We ran vdW-DF on a neutral S vacancy (site 1 of 4) in NbWS4 [R3m] (24-atom cell) and found that its density of states within about 0.4 eV of the Fermi energy is 0.419 states/eV per atom.
We ran r²SCAN on monoclinic ordered In0.6Ga0.2Al0.2P0.2As0.8 [Cm] and found that its calculated E_gap is 0.7 eV.
We ran LDA on a (0 0 1)-oriented surface of orthorhombic CaGe [Cmcm] (3.9 Å film) and found that its density of states within about 0.2 eV of the Fermi energy is 1.150 states/eV per atom.
When Li substituting for Zn in MgZnO2 [R-3m] (1 in 8) is calculated with HSE, the calculated width of the largest electronic gap close to EF is 4.025 eV, the calculated energy of the lowest unoccupied state relative to the highest occupied state is 0.000 eV, the total spin moment per cell is 0.995 μ_B and the highest spin magnetic moment among all atomic sites is 0.175 μ_B. Experiment gives Mg0.5Zn0.5O (alloy) a band gap of 4.5 eV (film).
We ran GGA-PBEsol on a (111) thin film of Au3Cu (about 9 Å thick, with Mg for the outermost Au) and found that its mean nearest-neighbour (NN) spacing is 2.726 Å, its z_max − z_min of the atomic positions is 7.031 Å and its distance from a substituted site to the nearest host atom in the film is 2.816 Å.
We ran WC on tetragonal ZnInGaTe4 [I-4] and found that its average volume per atom is 31 Å^3/atom.
When a neutral Sn-on-Si antisite defect (Sn_{Si}) in orthorhombic ordered Sn0.5Si0.5O2 [Cmmm] (under +1% of biaxial strain in the (001) plane ({001} on the underlying tetragonal axes), 24-atom cell) is calculated with HSE06@PBE, the calculated width of the largest electronic gap close to EF is 4.127 eV and the calculated energy of the lowest unoccupied state relative to the highest occupied state is 4.127 eV.
When the (010) surface of Pd2GeSi [Pmc21] (12.6 Å film) is calculated with GGA-PBE, the vacuum work function is 4.3 eV.
We ran GGA-PBEsol on a (1 1 0)-oriented surface of tetragonal YInN2 [P4/mmm] (7.2 Å film) and found that its vacuum work function is 3.8 eV.
We ran PET-OMat-S (machine-learned potential) on the (100) surface of TiCuAl2 [Imm2] (8.2 Å film) and found that its surface energy γ is 1.4 J/m^2.
We ran GGA-PBE on a (1 1 0)-oriented surface of zinc-blende mercury(II) telluride (6.9 Å film) (remark: doubtful: it includes the strain energy of another functional's geometry) and found that its surface energy γ is 0.1 J/m^2.
When monoclinic Y2SbNbO8 [C2] is calculated with HSE06@PBE, the calculated E_gap is 4.4 eV.